| formula | system | method | remark | magnesium dissolution energy (rock-salt MgO in, monoclinic HfO₂ out) [eV per Mg] | dopant-induced change in the vacuum energy difference across the slab (surface with higher E_vac before doping minus the opposite surface) [eV] |
|---|---|---|---|---|---|
| a free-standing (100) film of 6 cation layers cut from polar orthorhombic (Pca21) Hf0.5Zr0.5O2 | polar axis c, Hf and Zr in alternate planes, 1×2 cell, bare, doped with 1 Mg for Hf and 1 O vacancy per 51 Å² cell, dopants in the second cation layer at the face with the lower vacuum level before doping | PBEsol on r2SCAN+rVV10 geometries | not checked against measurements | 0.690 | -0.21 |